{"compound": "double perovskite Ca2MnReO6", "method": "r²SCAN+U", "shear modulus [GPa]": 66, "Young's modulus [GPa]": 170}
{"compound": "BaSrCe2O6", "space_group": "Pmc21", "method": "DFT (r2SCAN)", "shear modulus [GPa]": 53, "Young's modulus [GPa]": 138}
{"compound": "Ca3IrN3", "space_group": "Cmcm", "method": "DFT (r2SCAN)", "shear modulus [GPa]": 57, "Young's modulus [GPa]": 143}
{"compound": "BiRhO3", "space_group": "Pnma", "method": "DFT (r2SCAN)", "shear modulus [GPa]": 68, "Young's modulus [GPa]": 182}
{"compound": "EuRuB4", "space_group": "Pbam", "method": "DFT (r2SCAN)", "shear modulus [GPa]": 179, "Young's modulus [GPa]": 416}
{"compound": "Ho5TeS4", "space_group": "R-3m", "method": "r²SCAN+rVV10", "shear modulus [GPa]": 47, "Young's modulus [GPa]": 123}
{"compound": "FeCo7", "space_group": "Im-3m", "method": "DFT (r2SCAN)", "shear modulus [GPa]": 108, "Young's modulus [GPa]": 275}
{"compound": "V2WMo", "space_group": "F-43m", "method": "DFT (r2SCAN)", "shear modulus [GPa]": 64, "Young's modulus [GPa]": 176}
{"compound": "cubic perovskite BaRuO3", "method": "DFT (r2SCAN)", "shear modulus [GPa]": 100, "Young's modulus [GPa]": 252}
{"compound": "Ti2PTe2", "space_group": "R-3m", "method": "r²SCAN+rVV10", "shear modulus [GPa]": 28, "Young's modulus [GPa]": 70}
{"compound": "Li4Co3Ti3Sb2O16", "space_group": "Cm", "method": "r²SCAN+U+rVV10", "shear modulus [GPa]": 69, "Young's modulus [GPa]": 178}
{"compound": "Y4ThN5", "space_group": "I4/mmm", "method": "DFT (r2SCAN)", "shear modulus [GPa]": 114, "Young's modulus [GPa]": 280}
{"compound": "InSiS3", "space_group": "R-3", "method": "DFT (r2SCAN)", "shear modulus [GPa]": 16, "Young's modulus [GPa]": 40}
{"compound": "Pd3S2", "space_group": "R32", "method": "DFT (r2SCAN)", "shear modulus [GPa]": 34, "Young's modulus [GPa]": 93}
{"compound": "AlTi3N4", "space_group": "Pm-3m", "method": "DFT (r2SCAN)", "shear modulus [GPa]": 201, "Young's modulus [GPa]": 489}
{"compound": "MnFeCo6", "space_group": "Amm2", "method": "DFT (r2SCAN)", "shear modulus [GPa]": 107, "Young's modulus [GPa]": 270}
{"compound": "Ge", "experiment": "shear modulus 56.4 GPa (isotropic-solid value), Young's modulus 133 GPa (polycrystal, 298 K)", "method": "DFT (r2SCAN)", "shear modulus [GPa]": 55, "Young's modulus [GPa]": 132}
{"compound": "ZnFeF4", "space_group": "Cmmm", "method": "r²SCAN+U", "shear modulus [GPa]": 35, "Young's modulus [GPa]": 96}
{"compound": "Cr2F5", "space_group": "C2/c", "method": "r²SCAN+rVV10", "shear modulus [GPa]": 34, "Young's modulus [GPa]": 85}
{"compound": "TbFe2Al10", "space_group": "Cmcm", "method": "DFT (r2SCAN)", "shear modulus [GPa]": 76, "Young's modulus [GPa]": 184}
{"compound": "ZrMo2O8", "space_group": "Pmn21", "method": "DFT (r2SCAN)", "shear modulus [GPa]": 26, "Young's modulus [GPa]": 68}
{"compound": "Ba2Sc2O5", "space_group": "Ima2", "method": "DFT (r2SCAN)", "shear modulus [GPa]": 51, "Young's modulus [GPa]": 131}
{"compound": "SrIn2O4", "space_group": "Fd-3m", "method": "DFT (r2SCAN)", "shear modulus [GPa]": 31, "Young's modulus [GPa]": 86}
{"compound": "GdB", "space_group": "Cmcm", "method": "DFT (r2SCAN)", "shear modulus [GPa]": 39, "Young's modulus [GPa]": 96}